Computed values

r2SCAN on r2SCAN+rVV10 geometries predicts that a free-standing Hf0.5Zr0.5O2 slab (parent phase: monoclinic P21/c, orientation: (-111), cation layers: 6) (2×1 cell with Hf and Zr in alternating planes, unpassivated surfaces, 2 Y replacing Hf and 1 O vacancy per 88-Å² cell, dopants centrally placed) (remark: not checked against measurements) has a solution energy E_sol with respect to C-type Y2O3 and monoclinic HfO2 of 0.771 eV per Y and a magnitude of the change in the vacuum-level step ΔE_vac due to doping of 0.18 eV.